Computed values

Zr3VPd4Pb4 (space group P-43m); DFT (r2SCAN); mean atomic volume: 21.9 A^3/atom
Sc5MgSi (space group Pbcm); DFT (r2SCAN); mean atomic volume: 22.8 A^3/atom
YRuO4 (space group P2/c); r²SCAN+rVV10; mean atomic volume: 11.9 A^3/atom
Cr7Ge (space group P4/nmm), no spin; DFT (r2SCAN); mean atomic volume: 11.6 A^3/atom
Nb8C (space group P4/mmm); DFT (r2SCAN); mean atomic volume: 16.8 A^3/atom
BeScON (space group P3m1); DFT (r2SCAN); mean atomic volume: 9.6 A^3/atom
Cu4(SO4)Se (space group I-4); r²SCAN+rVV10; mean atomic volume: 14.9 A^3/atom
Cu2RuWO6 (space group P-1); DFT (r2SCAN); mean atomic volume: 12.1 A^3/atom
Cu2IrO4 (space group P-1); DFT (r2SCAN); mean atomic volume: 10.3 A^3/atom
MgBe8C3N2 (space group P-3m1); r²SCAN+rVV10; mean atomic volume: 7.0 A^3/atom
Y3SnH4 (space group P4/mmm); DFT (r2SCAN); mean atomic volume: 15.3 A^3/atom
HfVO3 (space group Pnma); r²SCAN+U; mean atomic volume: 11.1 A^3/atom